Calculations on AgBiS<sub>2</sub> in R-3m with r2SCAN+rVV10 yield an electric field gradient V<sub>zz</sub> at Ag of -22.5 ×10²¹ V/m², an EFG asymmetry (Ag) of 0.00, an electric field gradient V<sub>zz</sub> at Bi of 3.43 ×10²¹ V/m², an EFG asymmetry (Bi) of 0.00, a Bi quadrupolar coupling constant C<sub>Q</sub> (absolute value) of 35.0 MHz and a highest Bi NQR frequency of 5.84 MHz.